First-principles data

According to r²SCAN+rVV10, the etch step (*N)Si(OH)3 + H2O(g) → *NH + Si(OH)4(g) (H2O breaking the last Si-N back bond; once the site has reacted with 2 H2O) on a-Si₃N₄ with 4.3 NH₂/nm² and 4.3 NH/nm² (at the silicon atom originally bound to oxygen at 1.63, 1.64 and 1.64 Å and to nitrogen at 1.71 Å, with the 1.71 Å bond being cleaved, 1.16 nm² slab model) (remark: one patch of a glass that a learned potential made; one site of one small amorphous model; the surface is metastable, as it has a lower form) has a zero-point correction to the activation barrier (from the adsorbed state) of -0.09 eV, a zero-point correction to the transition-state energy (relative to the separated reactants) of 0.02 eV and a zero-point correction to the adsorption energy before reaction of 0.11 eV.